Simulation summary

IrIn<sub>2</sub>O<sub>6</sub> (space group P4<sub>2</sub>/mnm), (101)-oriented surface, top layer InO, then O by r2SCAN meta-GGA -> site-projected magnetic moment of the outermost Ir atoms 0.33 Bohr magnetons
CuMoO4-III (space group P-1), (001) surface, ending in O over O and Mo by r2SCAN meta-GGA -> site-projected magnetic moment of the outermost Cu atoms 0.65 Bohr magnetons
CrSmB<sub>4</sub> (space group Pbam), (100)-oriented surface, top layer B, then B and SmCrB by r2SCAN meta-GGA (remark: 4f moments left out) -> site-projected magnetic moment of the outermost Cr atoms 1.34 Bohr magnetons
CuNi<sub>3</sub> (space group P4/mmm), (100)-oriented surface, top layer half a layer of NiCu, then 2 Ni by r2SCAN meta-GGA -> site-projected magnetic moment of the outermost Ni atoms 0.95 Bohr magnetons
Al<sub>2</sub>Np (space group Fd-3m), (110)-oriented surface, top layer half a layer of Al, then NpAl by r2SCAN meta-GGA -> site-projected magnetic moment of the outermost Np atoms 3.91 Bohr magnetons
Co<sub>2</sub>Y<sub>3</sub>Ge<sub>3</sub> (space group Cmcm), (010)-oriented surface, top layer 2 Y, then 2 Ge by r2SCAN meta-GGA -> site-projected magnetic moment of the outermost Co atoms 1.40 Bohr magnetons
C15 Fe<sub>2</sub>Sc, (111)-oriented surface, top layer half a layer of Fe, then Sc by r2SCAN meta-GGA -> site-projected magnetic moment of the outermost Fe atoms 2.81 Bohr magnetons, site-projected magnetic moment of the outermost Sc atoms 0.59 Bohr magnetons
MoSrSiO<sub>5</sub> (space group C2/c), (100)-oriented surface, top layer O, then O and SrMoSiO by r2SCAN+U -> site-projected magnetic moment of the outermost Mo atoms 1.07 Bohr magnetons
MoRuP (space group Pnma), (100) surface, ending in P over Ru by r2SCAN meta-GGA -> site-projected magnetic moment of the outermost Mo atoms 0.00 Bohr magnetons
CrAlZnS<sub>4</sub> (space group Imma), (101)-oriented surface, top layer half a layer of Al, then Zn by r2SCAN meta-GGA -> site-projected magnetic moment of the outermost Cr atoms 2.73 Bohr magnetons
tetragonal NbGdO<sub>4</sub>, (001)-oriented surface, top layer 2 O, then GdNb by r2SCAN meta-GGA -> site-projected magnetic moment of the outermost Gd atoms 6.85 Bohr magnetons
Cu<sub>3</sub>Mn (space group I4/mmm), (101)-oriented surface, top layer half a layer of Cu, then Cu and Mn by r2SCAN meta-GGA -> site-projected magnetic moment of the outermost Mn atoms 3.96 Bohr magnetons